Crystal, Symmetry, Method, Result
Rb2MgNp3O12, C2/m, r²SCAN+U, energy above hull 60 meV/atom; density 5.85 g/cm³
AgIrI4, C2/m, r²SCAN+rVV10, energy above hull 42 meV/atom; cohesive energy 2.94 eV/atom; density 7.23 g/cm³; formation energy with spin-orbit coupling -0.159 eV/atom